Computed values

[LAK on r2SCAN geometries] amorphous 5:1:6 indium-gallium-zinc oxide, O atom (bonded to 2 In and 2 Zn; 3.25 Å from the defect) at an O vacancy (charge +2; the missing O was bonded to 2 In and 2 Zn; nearest metals Zn at 2.2 Å, In at 2.2 Å, Zn at 2.6 Å, In at 2.6 Å and Ga at 3.3 Å) (remark: such values missed their lab check; a learned potential made the glass): C_Q (e²qQ/h) of ¹⁷O = 1.86 MHz
[r2SCAN meta-GGA] amorphous oxide of Ga and Zn in the atomic ratio 2:1, O atom (bonded to 2 Ga and 1 Zn; 3.64 Å from the defect) at an O vacancy (charge +2; the missing O was bonded to 2 Ga and 1 Zn; nearest metals Ga at 2.3 Å, Zn at 2.3 Å, Ga at 2.4 Å, Ga at 3.1 Å and Ga at 3.4 Å) (remark: such values missed their lab check; a learned potential made the glass): C_Q (e²qQ/h) of ¹⁷O = 5.48 MHz, electric field gradient asymmetry parameter = 0.25